First-principles data

Crystal; Symmetry; Case; Theory; Remark; Calculated minimum direct band gap [eV]
ZnBa3N2O; P4/mmm; (110)-oriented surface, 5.7 Å thick layer; hybrid DFT (HSE06); -; 1.447
NiSeS; P2_13; (001)-oriented surface, 8.5 Å thick layer; hybrid DFT (HSE06); doubtful; 0.562
KCsC2; Pnma; (010)-oriented surface, 11.7 Å thick layer; hybrid DFT (HSE06); -; 3.394
W2Ca3N6; -; thin (101)-oriented layer, approximately 8 Å thick, indexed in the ordered unit cell, with As on the outermost N sites; hybrid DFT (HSE06); -; 1.242
AlGa3InSb5; Cm; (010)-oriented surface, 6.6 Å thick layer; hybrid DFT (HSE06); -; 0.806
InCuSrSe3; P2_1/m; (010)-oriented surface, 4.0 Å thick layer; HISS+SOC; -; 2.909
Pb2CdSTe2; P-3m1; (11-20) surface, 6.5 Å film; EV93; -; 0.994
In2AgTe3I; Cm; -; hybrid DFT (HSE06); -; 1.258
NbCuK2Se4; Fddd; (010)-oriented surface, 10.0 Å thick layer; HISS; -; 2.301
TlPbCsCl6; P312; (11-20)-oriented surface, 14.4 Å thick layer; hybrid DFT (HSE06); -; 3.253
Na2KP; Pmmn; (100)-oriented surface, 4.9 Å thick layer; r2SCAN+rVV10; -; 0.543
GaKSe2; C2/c; (001)-oriented surface, 21.4 Å thick layer; HISS; -; 3.778
pyrite-type SnN2; -; (001)-oriented surface, 7.6 Å thick layer; HSE12s; -; 1.531
Sn2Pb3SeTe4; Imm2; (100)-oriented surface, 8.9 Å thick layer; r2SCAN+rVV10; -; 0.730
Ba4GeBr4; C2/m; (110) surface, 13.5 Å film; hybrid DFT (HSE06); -; 1.055
Hf3Se4Te2; C2/m; -; HSE06+D3; -; 0.858